Compound  Symmetry  Case  Theory  Remark  γ_surf [J m⁻²]
Hf2CN  P4/mmm  (110) surface, 6.9 Å film  PBE  -  1.57
(110) Cu3Ni2 surface  #139  5.3 Å film  EAM (force field)  -  2.52
(11-20) ordered InP0.5As0.5 surface  #160  10.6 Å film  PBE+D3(BJ)  doubtful: it includes the strain energy of another functional's geometry  0.74
SrCu2Sb2  P4/nmm  (100) surface, 4.5 Å film  r²SCAN  doubtful: it includes the strain energy of another functional's geometry  0.58
HfZrO4  Pmmn  (100) surface, 7.2 Å film  PBE  -  0.91
(11-20) PbSiC2 surface  #160  8.5 Å film  PET-MAD-S 1.6 (machine-learned potential)  -  1.11
(11-20) HgCdSTe surface  #156  4.4 Å film  PET-OMAD-S (machine-learned potential)  -  0.16
(001) B20 manganese monosilicide surface  #198  8.9 Å film  r²SCAN  doubtful: it includes the strain energy of another functional's geometry  1.83